Computed values

Ba₂MgS₃ (Pnma) by r2SCAN and r2SCAN+rVV10 → high-frequency dielectric constant 4.54, ionic contribution to the dielectric constant 6.38, optical index n 2.13, optical birefringence 0.003, reflectance R (hν < E_g) 0.131, electronic polarizability 21.2 Å³ per formula unit